First-principles data

* alpha-aluminum oxide, C_O-V_O complex, total spin moment of 1 μB in the +1 charge state and 0 μB in the 0 charge state, with a metastable structure in the +1 charge state: HISS (remark: this method missed its lab check) (+/0) CTL above the VBM 4.74 eV, donor ionization energy (+/0) 4.71 eV